First-principles data

formula	space group	system	experimental value	functional	remark	result
fergusonite yttrium orthovanadate	-	substitutional W impurity at the Y site, 1-in-4 replacement	undoped YVO4 (I41/amd): band gap 3.8 eV	HLE17	-	computed largest E_g near the Fermi energy 0.669 eV; computed E_LUMO − E_HOMO 0.000 eV
CoNb	P2_1/m, no. 11	-	-	r²SCAN	-	electronic density of states near the Fermi level (within about 0.4 eV) 0.705 states/eV per atom
ZnSiSb2	I-42d, no. 122	-	-	r²SCAN	-	lattice constant a 6.064 angstrom; unit cell dimension c 11.94 angstrom
Al5Ag2Ni(11-20) surface	R3m, no. 160	d_slab = 4.3 Å	-	HSE	-	near-E_F spin polarization 3.01 %; max. atomic spin moment m_s 0.683 μ_B
Ti2InGa	P4/mmm	(110) surface, 6.1 Å film	-	SevenNet-l3i5 (machine-learned potential)	-	surface energy σ 1.2 J m⁻²
Nb5Se4	I4/m, no. 87	substitutional N impurity at the Se site, 1-in-12 replacement	-	SevenNet-l3i5 (machine-learned potential)	-	substitution energy 0.6 eV
RuMoV2	P4/mmm, no. 123	neutral vanadium vacancy defect, 32-atom supercell, elemental reference states	-	vdW-DF2	doubtful: it includes the strain energy of another functional's geometry	E_form 1.8 eV
Tl2LaRbI6	R3, no. 146	-	-	r²SCAN	-	computed largest E_g near the Fermi energy 3.132 eV; computed E_LUMO − E_HOMO 3.132 eV